Calculated properties

formula  case  functional  shortest adsorbate-to-substrate I–Ni bond distance [Å]  shortest adsorbate-to-substrate I–Al bond distance [Å]
adsorbed atomic I on Al/Ni-terminated, (110)-oriented NiAl predosed with Cl to a coverage of 7.5 × 10¹⁴ atoms/cm²  surface cell area 0.94 nm²  rev-vdW-DF2  2.65  2.89